DFT results

crystal	space group	theory	unscreened Drude plasma energy [eV]	lowest unscreened intraband plasma energy over electric-field directions [eV]	energy of the lowest plasmon mode [eV]	negative of the ratio of the real to the imaginary part of the permittivity at 633 nm	total solar absorptance of an opaque surface [%]	VLT (10 nm film) [%]
tetragonal As2CuRhSr	I-4m2, tetragonal	r2SCAN	4.10	3.18	15.10	0.57	45	51